First-principles data

compound & case & method & remark & surface stress along the cell's 5.06 Å edge (positive if tensile) [N/m] & surface stress perpendicular to the cell's 5.06 Å edge (positive if tensile) [N/m] & magnitude of the shear surface stress along the cell's 5.06 Å edge [N/m] \\
\hline
vacuum-separated Hf$_{0.5}$Zr$_{0.5}$O$_2$ (010) slab containing 7 cation planes and constructed from the non-centrosymmetric orthorhombic structure (space group Pca2_1) & polar c axis, layer-by-layer Hf/Zr ordering, no adsorbates & r²SCAN+rVV10 & not checked against measurements & 0.11 & 3.29 & 3.40 \\
vacuum-separated ZrO$_2$ (100) slab containing 6 cation planes and constructed from the non-centrosymmetric orthorhombic structure (space group Pca2_1) & polar axis [001], HF-covered surfaces (1 HF/26 Å² each) & r²SCAN+rVV10 & not checked against measurements & 0.05 & -0.04 & 1.93 \\